When an O atom (of a hydroxyl; neighbours Zn at 2.00 Å (which has 4 O), Zn at 2.15 Å (4 O), In at 2.18 Å (6 O); H at 0.979 Å; 0.98 Å from the defect) at interstitial H (charge +1; as a hydroxyl; nearest metals Zn at 2.5 Å, Zn at 2.5 Å, In at 2.6 Å, Zn at 2.7 Å and Ga at 3.1 Å) in amorphous InGaZnO4 (1 eV broadening, energy scale calibrated to ZnO's measured peak) is calculated with r2SCAN with a full core hole (remark: such values missed their lab check; a learned potential made the glass; includes a lasting rearrangement of the glass), the onset of the O K-edge absorption (where the cross-section reaches 0.25 Mb) is 533.77 eV, the centroid of the O K-edge absorption (over 528 to 548 eV) is 539.38 eV, the peak energy of the O K-edge absorption (1st of 2 peaks) is 537.0 eV and the peak energy of the O K-edge absorption (2nd of 2 peaks) is 538.3 eV.
When an O atom (neighbours In at 2.10 Å (which has 5 O), In at 2.20 Å (6 O), In at 2.24 Å (6 O), In at 2.27 Å (5 O)) in In$_2$O$_3$ (amorphous) (pristine structure from quench run 2, 1 eV line broadening, absolute energy scale set by the measured peak of ZnO) is calculated with r2SCAN with a full core hole (remark: such values missed their lab check; a learned potential made the glass), the onset of the O K-edge absorption (where the cross-section reaches 0.25 Mb) is 531.82 eV, the centroid of the O K-edge absorption (over 528 to 548 eV) is 537.79 eV, the peak energy of the O K-edge absorption (1st of 2 peaks) is 533.7 eV and the peak energy of the O K-edge absorption (2nd of 2 peaks) is 538.8 eV.
When an O atom (neighbours Ga at 1.84 Å (which has 3 O), Zn at 1.96 Å (4 O), In at 2.07 Å (6 O); 3.0 Å from the defect) at an O vacancy (charge 0; the missing O was bonded to 1 Ga and 2 Zn; nearest metals Zn at 1.5 Å, Ga at 1.6 Å, Zn at 1.8 Å, Zn at 3.4 Å and In at 3.6 Å) in non-crystalline In–Ga–Zn oxide with [In]:[Ga]:[Zn] = 1:1:4 (convolved with a 1 eV broadening function, energies calibrated on the observed peak of ZnO) is calculated with r2SCAN with a full core hole (remark: such values missed their lab check; a learned potential made the glass), the onset of the O K-edge absorption (where the cross-section reaches 0.25 Mb) is 531.33 eV, the centroid of the O K-edge absorption (over 528 to 548 eV) is 538.81 eV, the peak energy of the O K-edge absorption (1st of 3 peaks) is 534.3 eV, the peak energy of the O K-edge absorption (2nd of 3 peaks) is 537.2 eV and the peak energy of the O K-edge absorption (3rd of 3 peaks) is 544.1 eV.
When a random O atom in non-crystalline In–Ga–Zn oxide with [In]:[Ga]:[Zn] = 2:2:1 (no defects) is calculated with LAK with a full core hole on r2SCAN geometries (remark: such values missed their lab check; a learned potential made the glass), the onset of the O K-edge absorption (where the cross-section reaches 0.25 Mb, with 1 eV broadening, calibrated to ZnO's measured peak, mean over the 4 sites where it's bonded to 1 In and 2 Ga) is 532.30 eV, the onset of the O K-edge absorption (where the cross-section reaches 0.25 Mb, with 1 eV broadening, calibrated to ZnO's measured peak, mean over the 6 sites where it's bonded to 1 In, 1 Ga and 1 Zn) is 531.66 eV, the centroid of the O K-edge absorption (over 528 to 548 eV, with 1 eV broadening, calibrated to ZnO's measured peak, mean over 32 sites) is 538.40 eV, the centroid of the O K-edge absorption (over 528 to 548 eV, with 1 eV broadening, calibrated to ZnO's measured peak, lowest of 32 sites) is 537.94 eV, the centroid of the O K-edge absorption (over 528 to 548 eV, with 1 eV broadening, calibrated to ZnO's measured peak, highest of 32 sites) is 538.81 eV and the scatter (1σ) of the centroid of the O K-edge absorption (over 32 sites) is 0.23 eV.
We ran r2SCAN with half a core hole on an O atom (neighbours Zn at 1.97 Å (which has 5 O), In at 2.04 Å (6 O), In at 2.15 Å (5 O), Zn at 2.41 Å (5 O)) in non-crystalline In–Ga–Zn oxide with [In]:[Ga]:[Zn] = 5:1:6 (pristine structure from quench run 4, 1 eV line broadening, absolute energy scale set by the measured peak of ZnO) (remark: such values missed their lab check; a learned potential made the glass) and found that its onset of the O K-edge absorption (where the cross-section reaches 0.25 Mb) is 531.00 eV, its centroid of the O K-edge absorption (over 528 to 548 eV) is 538.48 eV, its peak energy of the O K-edge absorption (1st of 4 peaks) is 533.8 eV, its peak energy of the O K-edge absorption (2nd of 4 peaks) is 535.0 eV, its peak energy of the O K-edge absorption (3rd of 4 peaks) is 541.0 eV and its peak energy of the O K-edge absorption (4th of 4 peaks) is 543.8 eV.
When an O atom (neighbours Zn at 1.92 Å (which has 4 O), In at 2.23 Å (6 O), In at 2.24 Å (5 O), In at 2.38 Å (6 O)) in amorphous indium-zinc oxide (1:3 In:Zn) (pristine structure from quench run 2, 1 eV line broadening, absolute energy scale set by the measured peak of ZnO) is calculated with LAK with a full core hole on r2SCAN geometries (remark: such values missed their lab check; a learned potential made the glass), the onset of the O K-edge absorption (where the cross-section reaches 0.25 Mb) is 531.56 eV, the centroid of the O K-edge absorption (over 528 to 548 eV) is 538.03 eV, the peak energy of the O K-edge absorption (1st of 2 peaks) is 533.2 eV and the peak energy of the O K-edge absorption (2nd of 2 peaks) is 538.0 eV.
When an O atom (neighbours Zn at 1.90 Å (which has 4 O), In at 2.15 Å (5 O), In at 2.17 Å (6 O), In at 2.35 Å (6 O)) in amorphous In-Ga-Zn oxide (In:Ga:Zn = 3:1:2) (defect-free, quenched sample 3, 1 eV broadening, energy scale calibrated to ZnO's measured peak) is calculated with r2SCAN with a full core hole (remark: such values missed their lab check; a learned potential made the glass), the onset of the O K-edge absorption (where the cross-section reaches 0.25 Mb) is 532.06 eV, the centroid of the O K-edge absorption (over 528 to 548 eV) is 538.18 eV, the peak energy of the O K-edge absorption (1st of 2 peaks) is 533.7 eV and the peak energy of the O K-edge absorption (2nd of 2 peaks) is 537.7 eV.
We ran r2SCAN with a full core hole on an O atom (neighbours Ga at 1.87 Å (which has 5 O), In at 2.06 Å (6 O), In at 2.10 Å (5 O)) in non-crystalline In–Ga–Zn oxide with [In]:[Ga]:[Zn] = 2:1:1 (pristine structure from quench run 3, 1 eV line broadening, absolute energy scale set by the measured peak of ZnO) (remark: such values missed their lab check; a learned potential made the glass) and found that its onset of the O K-edge absorption (where the cross-section reaches 0.25 Mb) is 531.72 eV, its centroid of the O K-edge absorption (over 528 to 548 eV) is 538.57 eV, its peak energy of the O K-edge absorption (1st of 3 peaks) is 533.6 eV, its peak energy of the O K-edge absorption (2nd of 3 peaks) is 535.9 eV and its peak energy of the O K-edge absorption (3rd of 3 peaks) is 538.8 eV.